When Cl atom adsorbed on the Ru(0001) surface is calculated with detailed balance with unit sticking on r2SCAN+rVV10//rev-vdW-DF2 (remark: the same calculation in rev-vdW-DF2 missed its lab check on binding energies), the log10(kd/s⁻¹) for desorption at 200 °C is -29.8, the log10(kd/s⁻¹) for desorption at 300 °C is -22.0 and the log10(kd/s⁻¹) for desorption at 400 °C is -16.6. When SiHBr₃* on Si-terminated t-MoSi₂(112) is calculated with detailed balance with unit sticking on r2SCAN+rVV10//rev-vdW-DF2 (remark: the same calculation in rev-vdW-DF2 missed its lab check on binding energies), the log10(kd/s⁻¹) for desorption at 200 °C is 11.8, the log10(kd/s⁻¹) for desorption at 300 °C is 12.6 and the log10(kd/s⁻¹) for desorption at 400 °C is 13.1. We ran detailed balance with unit sticking on r2SCAN+rVV10//rev-vdW-DF2 on BH₂Cl on Mo(321) (remark: the same calculation in rev-vdW-DF2 missed its lab check on binding energies; some starts fell apart, so it may be short-lived) and found that its log10(kd/s⁻¹) for desorption at 200 °C is -13.9, its log10(kd/s⁻¹) for desorption at 300 °C is -8.5 and its log10(kd/s⁻¹) for desorption at 400 °C is -4.8.